formula & space group & system & functional & surface energy [J m⁻²] \\
\hline
Li$_{2}$HgZnI$_{4}$ & I$\bar{4}$2m, #121 & (110) facet & DFT (r2SCAN) & 0.0 \\